1. m-ZrO2 (-111) slab in vacuum (P21/c, 6 cation layers), bare faces, La/F codoping (1 La replacing Zr, 1 F replacing O) per 44 Å², in the outermost cation layer: LDA on r2SCAN+rVV10 geometries (remark: the same calculation in r2SCAN+rVV10 missed its lab check) dopant segregation energy (mid-film reference, negative when segregation is favored) -2.266 eV per La